Calculated properties

compound & space group & method & remark & result \\
\hline
β-nickel monoaluminide & - & optB88-vdW & without LO-TO splitting & maximum zone-center phonon frequency (no LO-TO splitting) 280 cm⁻¹ \\
Sc2Mn2NiRh3 & Fmmm & optB86b-vdW & - & mean density of states in a window of roughly ±0.4 eV centred on E$_F$ 0.510 states/eV per atom; spin polarisation of the electronic states near the Fermi level 6.79 %; largest single-site spin moment (m$_{max}$) 3.660 μ_B \\
Al$_4$CuPtZr$_2$ & Amm2 & PBEsol & - & lowest optical phonon frequency at Γ (imaginary shown as negative) 99.74 cm⁻¹; EPC constant λ 0.389; electron mean free path at room temperature 5.001 nm \\
Zn$_3$CuCa$_2$ & R$\bar{3}$m & r2SCAN & - & volume 18.9 Å3/atom \\